junction between InGaAs (43.75% In) and AlAsSb (18.75% Sb) (substrate: In$_{0.25}$Ga$_{0.75}$As(001)) by HSE06+SOC => conduction band step from In$_{0.4375}$Ga$_{0.5625}$As to AlAs$_{0.8125}$Sb$_{0.1875}$ 0.555 eV, valence band step from AlAs$_{0.8125}$Sb$_{0.1875}$ to In$_{0.4375}$Ga$_{0.5625}$As 0.346 eV, computed band gap of In$_{0.4375}$Ga$_{0.5625}$As 0.747 eV, computed band gap of AlAs$_{0.8125}$Sb$_{0.1875}$ 1.65 eV
InGaTeO$_{6}$ (P321) by r²SCAN+rVV10 => formation enthalpy -1.70 eV atom⁻¹